With r²SCAN, we obtain for an O atom (bonded to 1 In and 3 Zn at 2.00 to 2.18 Å) in a-InGaZnO₄ (cooling rate 3 K/ps) (undefected host, quenched structure no. 5) (remark: such values missed their lab check; a learned potential made the glass) a ¹⁷O quadrupole coupling constant (C_Q) of 2.56 MHz and an EFG tensor asymmetry of 0.51.